Computed values

HSE gives a (100) slab of SnO2 (with a thickness of about 12 Å) an electron affinity of 6.3 eV.
r2SCAN+rVV10 predicts that the (11-20) rhombohedral MgSiO3 surface [No. 161] (4.8 Å thin film) has an electron affinity of 2.6 eV.
HSE gives a 2D form of rhombohedral GeTiO3 [No. 148] (1-layer) an electron affinity of 3.6 eV.
GGA-PBEsol predicts that the (11-20) trigonal Al3N2As surface [No. 156] (6.5 Å thin film) has an electron affinity of 4.1 eV.
r²SCAN gives the (1 0 0) monoclinic AuRbI3 surface [No. 12] (11.7 Å thin film) an electron affinity of 4.5 eV.
r²SCAN gives a 2D form of ordered WTe1.5S0.5 (remark: doubtful) an electron affinity of 3.3 eV.
DFT-LDA gives the (1 1 1) alpha-Li2O surface (10.6 Å thin film) an electron affinity of 1.0 eV.
GGA-PBEsol predicts that the (0 0 1) B1 BaO surface (8.4 Å thin film) has an electron affinity of 1.1 eV. When BaO (Fm-3m) is measured, the electron affinity is 0.57 eV.
PBE+D3(BJ) gives a 2D form of rhombohedral Sb2Te3 [No. 166] (3 monolayers) an electron affinity of 4.3 eV.
HSE03 predicts that a 2D form of monoclinic SnZrS4 [No. 10] (1-layer) has an electron affinity of 6.2 eV.
GGA-PBEsol predicts that the (1 1 0) chalcopyrite GaAgS2 surface (18.0 Å thin film) has an electron affinity of 4.5 eV.
GGA-PBE predicts that the (11-20) InN surface (7.1 Å thin film) has an electron affinity of 4.8 eV. Experiment gives InN (P63mc) an electron affinity of 5.8 eV (approximate value).